Calculated properties

diffusion of the interstitial H along the Σ3 (112)[1-10] symmetric tilt grain boundary in fluorite CoSi2 was studied in DFT-r2SCAN (remark: not checked against measurements), where its E_segr vs the same defect in bulk CoSi2 (<0 = bound) equals -0.46 eV.